First-principles data

DFT (r2SCAN) run on Mn₅As₄ [Cmc2₁] finished: formation energy = -0.42 eV per atom